Computed values

Compound  Space group  Method  Average volume per atom [Å³ per atom]
orthorhombic ordered AlP₀.₂₅As₀.₅Sb₀.₂₅  Aem2, No. 39  PET-MAD-S 1.6+D3(BJ) (machine-learned potential)  23
Ca2YNbO6  Cc  DFT-PBE  15